Simulation summary

| Crystal | Space group | System | Functional | Remark | Change in total supercell magnetisation on introducing a vacancy [μ_B] |
|---|---|---|---|---|---|
| Rb2CdO2 | Pbcn | neutral O vacancy | r²SCAN | - | 0.00 |
| brownmillerite Sr2In2O5 | Ima2 | neutral O vacancy | r²SCAN | - | 0.00 |
| MnMg2F6 | P-31m | neutral manganese-site vacancy | r2SCAN+rVV10 | - | 4.65 |
| Zr2TiO6 | P42/mnm | neutral Zr vacancy | r²SCAN | - | 0.00 |
| Sc2CdSe4 | Fd-3m | neutral selenium-site vacancy | r²SCAN | - | 0.00 |
| NiNd2BaO5 | Immm | neutral oxygen-site vacancy | r2SCAN+U | 4f moments left out | 0.00 |
| YK3Si2O7 | P6_3/mcm | neutral oxygen-site vacancy | r²SCAN | - | 0.00 |
| LiGeSbTe3 | P3m1 | neutral Te vacancy | r2SCAN+rVV10 | - | 0.00 |
| InGeTe | R-3m | neutral indium-site vacancy | r2SCAN+rVV10 | - | 0.00 |
| SnHgCu2Te3S | Cm | neutral sulfur-site vacancy | r2SCAN+rVV10 | - | 0.00 |
| HfGeO4 | I4_1/amd | neutral oxygen-site vacancy | HSE06 | - | 0.00 |
| CaLiN | Pnma | neutral nitrogen-site vacancy | r²SCAN | unsure | 0.00 |